1. Si•(O₂Si) dangling bond near the Si(110)/SiO$_{2}$ boundary, 1.4 Å into the amorphous SiO2 from interface 1, total charge 0, reaction: Si• + H2O → Si-OH + H: HISS (remark: one path at one site in one model; the released atom ends up bonded, not free; an end point may not be fully relaxed; more than one step, with one saddle converged; not checked against measurements) energy of the transition state relative to the neutral dangling bond alone and H2O in the gas 0.48 eV
2. silicon dangling bond back-bonded to three silicon atoms near the interface of Al$_{2}$O$_{3}$ with Si(001), 0.9 Å into the Si from interface 1, the upper (001) face of Si against Al2O3, total charge 0, reaction: Si• + H2O → Si-OH + H: DFT (r2SCAN) (remark: one path at one site in one model; the bonds that change differ from those named; the released atom ends up bonded, not free; not checked against measurements) energy of the transition state relative to the neutral dangling bond alone and H2O in the gas 0.10 eV, energy of the final state relative to the neutral dangling bond alone and H2O in the gas -1.83 eV